First-principles data

According to HSE12, P substituting for Mg in wolframite-type MgMoO4 (space group P2/c) (1 in 4) has a calculated HOMO-LUMO gap of 2.167 eV, a total magnetic moment per cell of 3 μB and a max. atomic spin moment m_s of 1.176 μB.

At the GGA-PBEsol level, a neutral B vacancy (V_B) (site 2 of 2) in Ga₂B₃P₅ (space group Imm2, #44) (30-atom simulation cell) shows a calculated HOMO-LUMO gap of 0.000 eV.

At the HSE06 level, VMgO₃ (space group Cmcm, #63) shows a calculated HOMO-LUMO gap of 3.869 eV and a max. atomic spin moment m_s of 0.715 μB.

At the GGA-PBEsol level, a substitutional P impurity at the S site (P_S) in Ga₂ZnS₄ (space group P-42m, #111) (1 out of 16) shows a calculated HOMO-LUMO gap of 0.375 eV.